First-principles data

molybdenum disilicide (space group I4/mmm), self-supporting film (orientation (110), thickness 1.81 nm), 8 atomic planes, ordered array of 5.6 H adatoms per nm² on the upper surface, at 300 K, current flow in the [1-1-1] direction by PBEsol on rescaled r2SCAN geometries (remark: not checked against measurements) → width-normalized ballistic conductance at ΔE$_{F}$ = -0.2 eV 8.17 G₀/nm, width-normalized ballistic conductance at ΔE$_{F}$ = -0.1 eV 6.50 G₀/nm, width-normalized ballistic conductance at ΔE$_{F}$ = +0.1 eV 6.19 G₀/nm, width-normalized ballistic conductance at ΔE$_{F}$ = +0.2 eV 6.33 G₀/nm
ruthenium metal (space group P6$_{3}$/mmc), self-supporting film (orientation (0001), thickness 2.99 nm), 14 atomic planes, ordered array of 7.9 N adatoms per nm² on the upper surface, at 300 K, current flow in the [1-100] direction by r²SCAN (remark: not checked against measurements) → ballistic conductance per unit width 51.0 G₀/nm, Sharvin conductance per unit cross section G$_{Sh}$/A 1.32 ×10¹⁵ S/m², ballistic conductance per unit area normalised by its bulk value 0.940, σ/σ$_{bulk}$ in the constant relaxation time approximation with τ = τ$_{bulk}$ 0.721, ballistic conductance normalized to the clean-film value in the same crystallographic direction 0.898
metallic rhodium (space group Fm-3m), self-supporting film (orientation (100), thickness 0.38 nm), 2-layer slab at 300 K, current in the [001] direction by RPBE on rescaled r2SCAN geometries (remark: not checked against measurements; functionals differ widely on its moments) → width-normalized ballistic conductance at ΔE$_{F}$ = -0.2 eV 12.2 G₀/nm, width-normalized ballistic conductance at ΔE$_{F}$ = -0.1 eV 11.9 G₀/nm, width-normalized ballistic conductance at ΔE$_{F}$ = +0.1 eV 10.3 G₀/nm, width-normalized ballistic conductance at ΔE$_{F}$ = +0.2 eV 9.79 G₀/nm
TiSi2 (space group Fddd), free-standing 1.7 nm thick (001) film, with a the shortest axis and c the longest, 8 atomic layers, 300 K, current along [100] by PBEsol on rescaled r2SCAN geometries (remark: not checked against measurements) → width-normalized ballistic conductance at ΔE$_{F}$ = -0.2 eV 11.5 G₀/nm, width-normalized ballistic conductance at ΔE$_{F}$ = -0.1 eV 11.5 G₀/nm, width-normalized ballistic conductance at ΔE$_{F}$ = +0.1 eV 12.3 G₀/nm, width-normalized ballistic conductance at ΔE$_{F}$ = +0.2 eV 13.9 G₀/nm
IrAl (space group Pm-3m), free-standing 0.64 nm thick (110) film, 3 atomic layers, with 7.9 Cl atoms/nm² adsorbed in an ordered layer on the top face, 300 K, current along [1-10] by RPBE on rescaled r2SCAN geometries (remark: not checked against measurements; the adsorbed atoms are so close that they probably repel and overlap) → ballistic conductance per unit width 3.40 G₀/nm, Sharvin conductance per unit cross section G$_{Sh}$/A 0.410 ×10¹⁵ S/m², ballistic conductance per unit area normalised by its bulk value 1.28, σ/σ$_{bulk}$ in the constant relaxation time approximation with τ = τ$_{bulk}$ 0.569, ballistic conductance normalized to the clean-film value in the same crystallographic direction 0.479
Ir (space group Fm-3m), free-standing 1.09 nm thick (110) film, 8 atomic layers, with 9.5 N atoms/nm² adsorbed in an ordered layer on the top face, 300 K, current along [001] by PBEsol on rescaled r2SCAN geometries (remark: not checked against measurements) → width-normalized ballistic conductance at ΔE$_{F}$ = -0.2 eV 13.2 G₀/nm, width-normalized ballistic conductance at ΔE$_{F}$ = -0.1 eV 14.0 G₀/nm, width-normalized ballistic conductance at ΔE$_{F}$ = +0.1 eV 14.0 G₀/nm, width-normalized ballistic conductance at ΔE$_{F}$ = +0.2 eV 13.5 G₀/nm
copper (space group Fm-3m), self-supporting film (orientation (111), thickness 0.83 nm), 4-layer slab at 300 K, current in the [1-21] direction by RPBE on rescaled r2SCAN geometries (remark: not checked against measurements) → width-normalized ballistic conductance at ΔE$_{F}$ = -0.2 eV 11.5 G₀/nm, width-normalized ballistic conductance at ΔE$_{F}$ = -0.1 eV 11.6 G₀/nm, width-normalized ballistic conductance at ΔE$_{F}$ = +0.1 eV 12.0 G₀/nm, width-normalized ballistic conductance at ΔE$_{F}$ = +0.2 eV 12.1 G₀/nm
RuAl (space group Pm-3m), free-standing 0.75 nm thick (100) film, 5 atomic layers, both faces Al-terminated, with 5.6 N atoms/nm² adsorbed in an ordered layer on the top face, 300 K, current along [010] by r²SCAN (remark: not checked against measurements; the adsorbed layer is unstable against desorbing as molecules) → ballistic conductance per unit width 6.55 G₀/nm, Sharvin conductance per unit cross section G$_{Sh}$/A 0.680 ×10¹⁵ S/m², ballistic conductance per unit area normalised by its bulk value 0.537, σ/σ$_{bulk}$ in the constant relaxation time approximation with τ = τ$_{bulk}$ 0.539, ballistic conductance normalized to the clean-film value in the same crystallographic direction 1.36
Mo (space group Im-3m), free-standing 0.22 nm thick (110) film, 1 atomic layer, 300 K, current along [1-1-1] by r²SCAN (remark: not checked against measurements; the relaxation wasn't fully converged; magnetic here, unlike the bulk, perhaps spuriously; functionals differ widely on its moments) → ballistic conductance per unit width 8.93 G₀/nm, Sharvin conductance per unit cross section G$_{Sh}$/A 3.10 ×10¹⁵ S/m², ballistic conductance per unit area normalised by its bulk value 2.58, σ/σ$_{bulk}$ in the constant relaxation time approximation with τ = τ$_{bulk}$ 2.22, majority-spin fraction of the ballistic conductance 52 %
cobalt disilicide (space group Fm-3m), self-supporting film (orientation (111), thickness 2.97 nm), atomic layers: 29, termination: Si on both faces, as-cut spacing to next Si layer: 1.53 Å, temperature: 300 K, transport direction: [10-1] by PBEsol on rescaled r2SCAN geometries (remark: not checked against measurements) → ballistic conductance per unit width 28.7 G₀/nm, Sharvin conductance per unit cross section G$_{Sh}$/A 0.749 ×10¹⁵ S/m², ballistic conductance per unit area normalised by its bulk value 0.931, σ/σ$_{bulk}$ in the constant relaxation time approximation with τ = τ$_{bulk}$ 0.743
cobalt monosilicide (space group P2$_{1}$3), self-supporting film (orientation (100), thickness 1.1 nm), 20-atomic-layer slab, both sides Co/Si-terminated and cleaved 0.87 Å above the next Co/Si plane, top side covered by an ordered F overlayer (5.2 atoms nm⁻²), at 300 K, current parallel to the more conductive in-plane <100> axis by r²SCAN (remark: not checked against measurements; magnetic here, unlike the bulk, perhaps spuriously; functionals differ widely on its moments) → ballistic conductance per unit width 3.25 G₀/nm, Sharvin conductance per unit cross section G$_{Sh}$/A 0.230 ×10¹⁵ S/m², ballistic conductance per unit area normalised by its bulk value 3.50, σ/σ$_{bulk}$ in the constant relaxation time approximation with τ = τ$_{bulk}$ 3.99, majority-spin fraction of the ballistic conductance 56 %, ballistic conductance normalized to the clean-film value in the same crystallographic direction 0.905
molybdenum phosphide (space group P-6m2), self-supporting film (orientation (0001), thickness 2.39 nm), 15 atomic planes, both outermost planes Mo, [11-20] transport at 300 K by RPBE on rescaled r2SCAN geometries (remark: not checked against measurements) → width-normalized ballistic conductance at ΔE$_{F}$ = -0.2 eV 18.6 G₀/nm, width-normalized ballistic conductance at ΔE$_{F}$ = -0.1 eV 19.0 G₀/nm, width-normalized ballistic conductance at ΔE$_{F}$ = +0.1 eV 17.4 G₀/nm, width-normalized ballistic conductance at ΔE$_{F}$ = +0.2 eV 16.7 G₀/nm
niobium arsenide (space group I4$_{1}$md), self-supporting film (orientation (001), thickness 1.18 nm), 8 atomic planes, different top and bottom terminations (top: Nb), ordered array of 8.3 O adatoms per nm² on the upper surface, at 300 K, current flow in the poorer-conducting in-plane ⟨100⟩ direction by RPBE on rescaled r2SCAN geometries (remark: not checked against measurements) → ballistic conductance per unit width 4.69 G₀/nm, Sharvin conductance per unit cross section G$_{Sh}$/A 0.306 ×10¹⁵ S/m², ballistic conductance per unit area normalised by its bulk value 5.72, σ/σ$_{bulk}$ in the constant relaxation time approximation with τ = τ$_{bulk}$ 5.02, ballistic conductance normalized to the clean-film value in the same crystallographic direction 0.984
scandium trialuminide (space group Pm-3m), self-supporting film (orientation (110), thickness 0.72 nm), 5 atomic planes, Al termination on each side, ordered H adsorption on the top surface at 4.2 atoms nm⁻², [001] transport at 300 K by PBEsol on rescaled r2SCAN geometries (remark: not checked against measurements) → ballistic conductance per unit width 6.47 G₀/nm, Sharvin conductance per unit cross section G$_{Sh}$/A 0.696 ×10¹⁵ S/m², ballistic conductance per unit area normalised by its bulk value 1.19, σ/σ$_{bulk}$ in the constant relaxation time approximation with τ = τ$_{bulk}$ 0.807, ballistic conductance normalized to the clean-film value in the same crystallographic direction 0.854
NiAl (space group Pm-3m), free-standing 0.2 nm thick (110) film, 1 atomic layer, 300 K, current along [001] by PBEsol on rescaled r2SCAN geometries (remark: not checked against measurements) → width-normalized ballistic conductance at ΔE$_{F}$ = -0.2 eV 2.69 G₀/nm, width-normalized ballistic conductance at ΔE$_{F}$ = -0.1 eV 2.48 G₀/nm, width-normalized ballistic conductance at ΔE$_{F}$ = +0.1 eV 2.33 G₀/nm, width-normalized ballistic conductance at ΔE$_{F}$ = +0.2 eV 2.38 G₀/nm